compound	symmetry	case	method	remark	surface energy σ [J/m²]	measured
(001)-oriented monoclinic PbHgBa surface	C2/m	18.3 Å thick film	PBEsol	-	0.48	-
(112̄0)-oriented rhombohedral CoIr surface	R3̄m	8.0 Å thick film	SevenNet-l3i5 (machine-learned potential)	not the ground state	3.21	-
(110)-oriented CaF2-type cobalt disilicide surface	-	9.4 Å thick film	revPBE	doubtful: it includes the strain energy of another functional's geometry	1.59	-
TiRh	P-6m2	(11-20) surface, 7.1 Å film	WC	doubtful: it includes the strain energy of another functional's geometry	1.94	-
ZrO2	P42/nmc	(100) surface, 9.0 Å film	PET-OMAD-S (machine-learned potential)	-	1.52	ZrO2 (tetragonal, P42/nmc): mean surface energy = 0.9 J/m² (powder, nanostructure, surface enthalpy, nanocrystalline, area from XRD crystallite size, oxide melt solution calorimetry)
(112̄0)-oriented hexagonal CaFCl surface	P6₃/mmc	5.9 Å thick film	SevenNet-l3i5 (machine-learned potential)	-	0.54	-
(100)-oriented orthorhombic NbTiO₄ surface	Cmmm	6.6 Å thick film	PBEsol	-	0.64	-
cubic cobalt (Co)	Fd3̄m	(111) face, 13.2 Å thick film	MEAM (force field)	-	1.86	Co (phase not stated): mean surface energy = 2.282 J/m² (high temperature, printed temperature unit doubtful)
(001)-oriented rock-salt hafnium nitride surface	Fm3̄m	13.6 Å thick film	PBE	-	1.45	-
(112̄0)-oriented trigonal Ga₃AsSb₂ surface	P3m1	6.3 Å thick film	PBEsol	-	0.59	-
Co2HfSi2	I4/mmm	(100) surface, 5.5 Å film	PBE	doubtful: it includes the strain energy of another functional's geometry	2.54	-
(110)-oriented tetragonal YCaAsS surface	P4/mmm	8.5 Å thick film	SevenNet-l3i5 (machine-learned potential)	-	0.55	-
InGa4P3As2	Cm	(010) surface, 7.9 Å film	PBEsol	-	0.71	-
(001)-oriented tetragonal Na₄OBr₂ surface	I4/mmm	14.5 Å thick film	LDA	-	0.22	-
(001)-oriented orthorhombic tantalum(V) nitride surface	-	5.2 Å thick film	PW91	doubtful: it includes the strain energy of another functional's geometry	1.84	-
(001)-oriented fcc titanium surface	-	10.3 Å thick film	WC	doubtful: it includes the strain energy of another functional's geometry	1.75	Ti (phase not stated): mean surface energy = 1.69 J/m² (solid-vapor, at the melting point)
(112̄0)-oriented rhombohedral ordered In₀.₅Ga₀.₅P₀.₅As₀.₅ surface	R3m	8.1 Å thick film	PBE	doubtful: it includes the strain energy of another functional's geometry	0.44	-
(112̄0)-oriented hexagonal AlY₂ScO₆ surface	P6̄m2	3.5 Å thick film	r2SCAN+D3(BJ)	-	1.26	-
(100)-oriented orthorhombic GaIn₂N₃ surface	Cmc2₁	15.6 Å thick film	LDA	-	1.73	-
Na2LiCo3O6	C2/m	(100) surface, 18.9 Å film	LDA+U	doubtful: it includes the strain energy of another functional's geometry	1.30	-
Cs2SnI6	Fm-3m	(111) surface, 6.7 Å film	PBE	doubtful: it includes the strain energy of another functional's geometry	0.04	-
monoclinic tantalum diphosphide (TaP₂)	C2/m	(100) face, 15.4 Å thick film	LDA	doubtful: it includes the strain energy of another functional's geometry	2.86	-
(010)-oriented orthorhombic MgCaF₄ surface	Cmmm	14.3 Å thick film	PBEsol	doubtful: it includes the strain energy of another functional's geometry	0.52	-
MgCd4Se3Te2	R3m	(11-20) surface, 4.4 Å film	LAK	doubtful: it includes the strain energy of another functional's geometry	0.28	-
(100)-oriented rutile titanium dioxide surface	P4₂/mnm	11.5 Å thick film	Buckingham (force field)	-	2.10	TiO2 (rutile, P42/mnm): mean surface energy = 2.2 J/m² (calorimetry)
(110)-oriented orthorhombic Ga₃P₂As surface	Cmc2₁	11.4 Å thick film	r2SCAN+D3(BJ)	doubtful: it includes the strain energy of another functional's geometry	0.91	-
(100)-oriented monoclinic AlInGaN₃ surface	C2/m	7.5 Å thick film	LDA	doubtful: it includes the strain energy of another functional's geometry	2.26	-
orthorhombic silicon carbide (SiC)	Pmma	(100) face, 9.0 Å thick film	Tersoff (force field)	-	0.84	SiC (hexagonal, P63mc): mean surface energy = 3 J/m²
cubic strontium hexaboride (SrB₆)	Pm3̄m	(110) face, 14.8 Å thick film	SCAN	doubtful: it includes the strain energy of another functional's geometry	3.09	-
(100)-oriented orthorhombic ordered Ge₀.₅Si₀.₅O₂ surface	Cmmm	6.1 Å thick film	PBE	-	0.73	-
Mg2ZnSi2	P2/c	(001) surface, 13.3 Å film	PBEsol	-	0.83	-
rhombohedral magnesium germanium nitride (MgGeN₂)	R3̄m	(101̄0) face, 4.3 Å thick film	PET-OMat-S (machine-learned potential)	-	2.08	-